DFT results

1. hydroxylated α-cristobalite SiO₂(101) (single silanols, 4.9 OH/nm²), adsorbed product of the step O-H* + Hf(NEtMe)4 → O-Hf(NEtMe)3* + HNEtMe, coverage 0.61 per nm²: r²SCAN on r²SCAN+rVV10 geometries (remark: the product may have lower forms) ΔE_vac (adsorbate-covered minus adsorbate-free surface) -0.43 eV